First-principles data

Q: What does DFT (PBE) give for Ba2TiNbO6 (space group P4/mmm)?
A: The DOS within ~0.2 eV of E_F is 0.202 states/eV per atom.

Q: What does DFT (PBE) give for GeSi5C6 (space group P31m, no. 157)?
A: The unit cell dimension a is 5.408 Å, the c lattice constant is 5.129 Å, the mass per unit volume is 3.645 g/cm³, the ⟨d_NN⟩ is 1.904 Å, the shortest Si nearest-neighbour distance is 1.885 Å and the longest Si bond length in the first coordination shell is 1.916 Å.